* amorphous In-Ga-Zn oxide (In:Ga:Zn = 3:1:2), O atom (bonded to 3 In and 1 Zn; 3.23 Å from the defect) at an O vacancy with one H 4.4 Å away (charge -1; as H on metal; the missing O was bonded to 3 In; the metals nearest to the vacant site are In at 1.5 Å, In at 2.2 Å, Ga at 2.5 Å, In at 2.7 Å and In at 3.5 Å): r2SCAN (remark: not checked against measurements; a learned potential made the glass; it may ionize in a larger cell; metals trap two of the electrons, and in HSE06 such forms are almost never as stable as charge +1; includes a lasting rearrangement of the glass; without the cell's charged background, about 0.2 eV higher per unit of positive charge; with the core hole its sign may differ) initial-state contribution to the O 1s binding energy shift from the average over O atoms in the defect-free film 0.09 eV, O 1s binding energy shift without final-state effects, relative to the same atom in the absence of the defect 0.32 eV
* bare Mo(110), band of the C-H stretch of CH bonded to two C and Ru (5 modes per cell) at the reacting site after the step RuCp2 → Ru(C5H5)* + C5H5*, 1.1 nm² cell: PBEsol (remark: not checked against measurements; the product may have lower forms) infrared band strength per cell for out-of-plane polarisation 1.4 km/mol
* Ru(dmbd)(CO)3 adsorbed on Ru(10-15), dmbd: 2,3-dimethylbutadiene: rev-vdW-DF2 (remark: this method missed its lab check on binding energies) Gibbs free energy change on adsorption (harmonic) at 200 °C and 10 Pa -3.36 eV, Gibbs free energy change on adsorption (harmonic) at 300 °C and 10 Pa -3.03 eV, Gibbs free energy change on adsorption (harmonic) at 400 °C and 10 Pa -2.71 eV
* Al-N bond breaking by HF(aq) in AlN modeled as an AlF2(H2O)-NHAl(OH)2(H2O) cluster, 3 further explicit waters, etchant at 1 mol/L, a path on which the metal first binds the new group: ωB97M-V/SMD//B3LYP-D4 (remark: this method missed its lab check; the metal has fewer neighbors than in many solids, so may react far more easily than its film; the metal may hold too few waters; ωB97M-V's barriers on metals are below measured ones; forms with a further bridge, which can be much lower, were left out) ΔG‡(25 °C, largest rise from reactants or any earlier minimum) 46.9 kJ mol⁻¹, log10(k_Eyring/s⁻¹) per bond at 25 °C with 1 mol/L etchant 4.6
* In–P bond oxidation in In(OH)2(H2O)-PH2 (InP cluster model) by aqueous H2O2, 3 further explicit waters, etchant at 1 mol/L, multistep oxidation: ωB97M-V/SMD//B3LYP-D4 (remark: this method missed its lab check; includes the metal's uptake of water; the metal may hold too few waters) ΔG_TS4 relative to the sum of the isolated reactants (transfer of 2 H, T = 25 °C) -293.2 kJ mol⁻¹, Gibbs energy of the fourth intermediate relative to the separated reactants (with the bond whole and a new group other than water on the metal after the oxidant has split, 25 °C) -294.2 kJ/mol, Gibbs energy change from the separated reactants to the fifth transition state (In–P bond rupture) at 25 °C -292.5 kJ mol⁻¹
* homogeneous gas-phase protolytic reaction between GeH2Cl2 and H2 producing GeH3Cl and HCl: PBE0-D3(BJ)//ωB97X-D3(BJ) (remark: the same calculation in ωB97M-V missed its lab check on activation energies) enthalpy of activation at 298 K (singlet pathway, from separated reactants) 188.3 kJ mol⁻¹
* bare monoclinic HfO2(001), N atom (bonded to 2 C and Hf) of intact adsorbed HfCp(NMe2)3, coverage 0.95 per nm²: r2SCAN on r2SCAN+rVV10 geometries (remark: the surface is metastable, as it has a lower form; partly dissociated, with a bond stretched by over 18%; a bond of the surface opens) ground-state QTAIM charge of N -1.24 e, Bader charge on N in the core-hole state, including the charge of the hole -1.18 e, screening electrons gained by the adsorbate with the core hole (Bader count, which overstates charge transfer) 0.19
* amorphous In-Ga-Zn-O (In:Ga:Zn = 1:1:2), O atom (neighbours Ga at 1.88 Å (which has 3 O), Ga at 1.88 Å (4 O), In at 2.17 Å (4 O); 5.83 Å from the defect) at an O vacancy (charge +1; the missing O was bonded to 2 Ga and 1 Zn; nearest metals Ga at 1.9 Å, Zn at 2.3 Å, Ga at 2.4 Å, Zn at 3.1 Å and Ga at 3.5 Å): LAK on r2SCAN geometries (remark: a learned potential made the glass; this form is never the stable one in HSE06) integrated s spin density within the atom's PAW sphere 0.011 electrons, p-orbital spin population in the atom's PAW sphere 0.051 electrons
* the reaction Hf(NH2)Br2* → Hf(NH2)Br* + Br* on Hf/N-terminated HfN(100): optB88-vdW//rev-vdW-DF2 (remark: the same calculation in rev-vdW-DF2 missed its lab check) activation energy (Ea) relative to the adsorbed reactant state 0.16 eV
* SiH2Cl2 adsorbed on bare β-Si3N4(10-10), coverage 0.76 per nm², reacted: split into SiH2Cl (on N) and Cl (on Si), 1 Si-Cl bond opened: r2SCAN+rVV10 (remark: not checked against measurements; other products may be lower) reactive adsorption energy from the gas (negative if exothermic) -4.17 eV
* O-site F dopant in a-InGaZnO4, at an O site originally bonded to Ga at 1.86 Å, Zn at 1.97 Å, In at 2.21 Å: HISS (remark: a learned potential made the glass; not checked against measurements; one site in one model; includes a lasting rearrangement of the glass) Fermi level, counted upwards from the conduction band minimum, at which the ion takes two electrons and parts into a neutral O vacancy and a distant ion (charge +1) 0.32 eV
* silicon-doped diamond (Fd-3m, 3.12% of C sites substituted, 5.5×10²¹ cm⁻³), periodic array of neutral dopants, at the undoped r2SCAN lattice, no spin-orbit coupling: LAK on r2SCAN geometries (remark: the same calculation in HSE06 missed its lab check) calculated doping-induced band gap change between the host-like band edges -0.316 eV
* normal-density amorphous SiO2 generated by bond switching, reaction Si-O + H2 → Si-H + H-O of one molecule with one Si-O bond, at the bond with the lowest transition state found: r2SCAN+rVV10 (remark: barely checked against measurements; the glass is a bond-switching model; probably about 0.2 eV too low, to judge by coupled cluster on molecules; the attacked bond doesn't fully break) energy barrier relative to the most stable pre-reaction complex at the bond 1.97 eV
* an N vacancy near the interface of pseudomorphic Al0.5Ga0.5N on GaN(0001), 6.1 Å into the GaN from interface 2, the N face, (000-1), of GaN against Al0.5Ga0.5N, at a site bonded to 4 Ga: TASK (remark: one site in one model; the same calculation in HSE06 missed its lab check) effective correlation energy U_eff at charge state +2 -0.18 eV, effective correlation energy U_eff at charge state +1 2.80 eV, effective correlation energy U_eff at charge state 0 0.04 eV
* amorphous In-Ga-Zn-O (In:Ga:Zn = 1:3:2), O atom (neighbours Ga at 1.83 Å (which has 4 O), Ga at 1.88 Å (4 O), Zn at 2.03 Å (4 O)), defect-free, quenched sample 6, 1 eV broadening, energy scale calibrated to ZnO's measured peak: r2SCAN with a full core hole (remark: such values missed their lab check; a learned potential made the glass) oxygen K-edge XAS onset (0.25 Mb cross-section threshold) 532.79 eV, center of mass of the O K-edge XAS spectrum between 528 and 548 eV 538.48 eV, photon energy of the 1st of 2 absorption maxima at the oxygen K edge 534.7 eV, absorption peak position E_peak at the O K edge (peak 2 of 2) 537.4 eV
* Al3Ni2 [P-3m1], Y diffusion by exchange with a vacancy, on Ni's site, paired with a vacancy of Ni: RPBE on r2SCAN geometries (remark: not checked against measurements; activation energies built on it missed their lab check) in-plane migration barrier, (001) plane 2.88 eV, upper-bound activation energy for migration in three dimensions 3.07 eV, highest saddle-point energy for solute jumps, relative to the most stable solute–vacancy pair 2.88 eV